With DFT (PBEsol), we obtain for NiCo₂Fe₉Mn₃ in Cm, #8 (remark: doubtful) a net magnetic moment μ of 0.1 μB/atom. Calculations on CrPt2Cd in P4/mmm with AM05 yield a net magnetic moment μ of 0.0 μB/atom. Calculations on Ga₂NiRh₃ in P-3m1, #164 with DFT (PBEsol) yield a net magnetic moment μ of 0.1 μB/atom. Calculations on Ga₃Co₄Cr in P4/mmm, #123 with PBEsol+SOC yield a net magnetic moment μ of 0.4 μB/atom. In experiments on CoCr0.25Ga0.75 (alloy), the saturation moment per atom is 0.35 μB (0 K, quenched, bulk magnetic measurements).